crystal & space group & system & theory & remark & result \\
\hline
SnO & Pmn21 & - & r²SCAN+D3(BJ) & - & harmonic mean of the directional hole effective masses 0.723 m_0 \\
CaMo2O4 & I41/amd & - & SCAN+rVV10 & - & harmonic mean of the directional hole effective masses 0.806 m_0; maximum site-projected spin moment 2.107 Bohr magnetons \\
ordered Zr0.25Ti0.75O2 & Pm, No. 6 & [010] axis strained by +2.4%, remaining dimensions unchanged & GGA-PBEsol & - & harmonic mean of the directional hole effective masses 1.561 m_0; energy relative to the unstrained structure 6.112 meV/atom; uniaxial stress σ (positive in tension) 6.968 GPa \\
Mg3Cd3S4Se2 & P3m1, No. 156 & (0001)-plane biaxial strain: -3% & r²SCAN & - & harmonic mean of the directional hole effective masses 0.505 m_0; energy relative to the unstrained structure 14.03 meV/atom; half-trace of the in-plane stress tensor (compression negative) -2.943 GPa \\
SiS2-type beryllium bromide & - & - & rev-vdW-DF2 & - & harmonic mean of the directional hole effective masses 2.440 m_0 \\
C8H6N2O2Se4 & P-1, No. 2 & cell parameters taken from C8H6N2O2S4 & r²SCAN+D3(BJ) & - & harmonic mean of the directional hole effective masses 0.395 m_0 \\
Nb2MoO8 & Cmm2 & - & SCAN & - & harmonic mean of the directional hole effective masses 2.242 m_0 \\
Tl2HgSnS4 & C2 & - & GGA-PBEsol & - & harmonic mean of the directional hole effective masses 0.509 m_0 \\
C18H16S2 & P21/c, No. 14 & P = 1.5 GPa & r²SCAN+D3(BJ) & doubtful: two programs disagree under rVV10 & harmonic mean of the directional hole effective masses 3.194 m_0 \\
Na3TeF & Pm-3m, No. 221 & (001)-plane biaxial strain: +0.5% & DFT-LDA & doubtful & harmonic mean of the directional hole effective masses 0.731 m_0 \\
Sn2H2Cl4 & P21/c, No. 14 & P = 2 GPa & TM & - & harmonic mean of the directional hole effective masses 1.526 m_0 \\
C2H6Zn & P21/c, No. 14 & P = 4 GPa & PBEsol+D3(BJ) & - & harmonic mean of the directional hole effective masses 1.398 m_0 \\
NaLaZr2O6 & R3, No. 146 & ε_[1-100] = -2.25%, uniaxial & r²SCAN & doubtful & harmonic mean of the directional hole effective masses 6.172 m_0 \\
B5NPAs3 & Imm2, No. 44 & - & TASK & - & harmonic mean of the directional hole effective masses 0.240 m_0 \\
Mo2VReTe8 & Imm2, No. 44 & - & r²SCAN+rVV10 & doubtful: two programs disagree under rev-vdW-DF2 & harmonic mean of the directional hole effective masses 1.840 m_0 \\
zinc aluminate spinel & - & applied [001]–[110] shear of +1.5% & MGGAC & doubtful & harmonic mean of the directional hole effective masses 0.998 m_0 \\